Ag₂PtH₄ (I4/mmm) | DFT-PBEsol | formation energy 0.09 eV/atom